Computed values

hexagonal ScZr2 (P63/mmc), spin-orbit: if heavy
functional: linear response in r2SCAN
electron-phonon coupling λ: 1.03

orthorhombic GeS3Sc4 (Pmmm), spin-orbit: if heavy
functional: linear response in r2SCAN
electron-phonon coupling λ: 0.38

hexagonal CP3V4 (P63/mmc), spin-orbit: if heavy
functional: linear response in r2SCAN
electron-phonon coupling λ: 0.25

monoclinic C4NbTi2W (P2/m)
functional: linear response in r2SCAN
electron-phonon coupling λ: 0.86

hexagonal AlGaTm (P-6m2)
functional: linear response in r2SCAN
electron-phonon coupling λ: 0.42

tetragonal Be4Co (I4/m), spin-orbit: if heavy
functional: linear response in r2SCAN
electron-phonon coupling λ: 0.46

tetragonal N3YZr2 (P4/nmm), spin-orbit: if heavy
functional: linear response in r2SCAN
electron-phonon coupling λ: 0.82

Nb2RuB2 (P4/mnc)
functional: linear response in r2SCAN
electron-phonon coupling λ: 0.60